Calculated properties

Q: What does hybrid DFT (HSE06) give for MgAg$_2$SnSe$_4$ (space group I-42m, no. 121) (-0.5% (100) biaxial strain)?
A: The lowest optical phonon at the zone centre (negative if imaginary) is 37.84 cm⁻¹.